r2SCAN gives Y<sub>2</sub>GaScN<sub>4</sub> in Cmmm a hole eff. mass (directional harmonic avg.) of 0.365 m_0.

r2SCAN predicts that PdCa<sub>2</sub>Se in R-3m (remark: doubtful) has a hole eff. mass (directional harmonic avg.) of 0.177 m_0.

PBEsol gives CuCaN in P4<sub>2</sub>/mmc (remark: doubtful: the gap is so narrow that the bands may be inverted) a hole eff. mass (directional harmonic avg.) of 1.401 m_0.

mBJ predicts that AlCdAsTe in R3m has a hole eff. mass (directional harmonic avg.) of 0.313 m_0.

optB88-vdW gives PbBa<sub>2</sub>F<sub>6</sub> in Immm a hole eff. mass (directional harmonic avg.) of 3.073 m_0, a Hill shear modulus of 24.50 GPa, an E<sub>Hill</sub> of 66.26 GPa, a Poisson's ratio (Voigt–Reuss–Hill average) of 0.352 and a polycrystalline longitudinal elastic wave velocity v<sub>l</sub> of 4.288 km s⁻¹.

HSE06 gives LaSrNaBr<sub>6</sub> in P3 (remark: doubtful) a hole eff. mass (directional harmonic avg.) of 1.997 m_0.

PBEsol gives AuNa<sub>3</sub>O in Pm-3m a hole eff. mass (directional harmonic avg.) of 0.611 m_0, a Hill shear modulus of 21.64 GPa, an E<sub>Hill</sub> of 53.69 GPa, an elastic constant C<sub>11</sub> of 69.26 GPa and an elastic constant C<sub>12</sub> of 17.09 GPa.

r2SCAN predicts that InTlMgCl<sub>4</sub> in Cm (remark: doubtful) has a hole eff. mass (directional harmonic avg.) of 2.541 m_0.

LDA predicts that Ca<sub>3</sub>S<sub>2</sub>Te in P-3m1 has a hole eff. mass (directional harmonic avg.) of 0.427 m_0.

LDA predicts that Li<sub>7</sub>NaO<sub>4</sub> in Imm2 has a hole eff. mass (directional harmonic avg.) of 1.688 m_0.

r2SCAN predicts that AlNaCs<sub>2</sub>Br<sub>5</sub>F in I4mm (remark: doubtful) has a hole eff. mass (directional harmonic avg.) of 1.046 m_0.

LDA predicts that ZnCdGeS<sub>4</sub> in I-4 has a hole eff. mass (directional harmonic avg.) of 0.395 m_0.

MS-B86bl predicts that RuNbAs in F-43m has a hole eff. mass (directional harmonic avg.) of 0.607 m_0.

LDA predicts that Na<sub>2</sub>AsPS<sub>4</sub> in P1 (remark: doubtful) has a hole eff. mass (directional harmonic avg.) of 0.714 m_0.

TASK gives Cs2HgSiSe4 in I-42m (remark: doubtful) a hole eff. mass (directional harmonic avg.) of 2.371 m_0.

HSE06 predicts that Ga<sub>3</sub>In<sub>2</sub>Sc<sub>2</sub>N<sub>7</sub> in R3m (remark: doubtful) has a hole eff. mass (directional harmonic avg.) of 0.642 m_0.

PBEsol predicts that Li<sub>3</sub>PSe<sub>3</sub>S in Cm has a hole eff. mass (directional harmonic avg.) of 0.969 m_0, a Hill shear modulus of 9.37 GPa, an E<sub>Hill</sub> of 25.43 GPa, a Poisson's ratio (Voigt–Reuss–Hill average) of 0.357 and a polycrystalline longitudinal elastic wave velocity v<sub>l</sub> of 3.695 km s⁻¹.

r2SCAN+D3(BJ) predicts that VNaOCl<sub>4</sub> in C2 (remark: doubtful) has a hole eff. mass (directional harmonic avg.) of 2.820 m_0.

SCAN predicts that ZnWN2 in P63/mmc has a hole eff. mass (directional harmonic avg.) of 0.646 m_0.

PBEsol predicts that Mg4Te2SSe in Pmm2 (remark: doubtful) has a hole eff. mass (directional harmonic avg.) of 0.695 m_0.

vdW-DF3-opt2 gives Pt<sub>2</sub>HfSe<sub>6</sub> in R-3 a hole eff. mass (directional harmonic avg.) of 0.616 m_0.

BLYP gives ScHOSe in P21/m a hole eff. mass (directional harmonic avg.) of 0.679 m_0.

r2SCAN+D3(BJ) predicts that ZnTa2O6 in P42/mnm has a hole eff. mass (directional harmonic avg.) of 1.896 m_0.

MVS predicts that KLiZnTe2 in P3m1 has a hole eff. mass (directional harmonic avg.) of 0.607 m_0.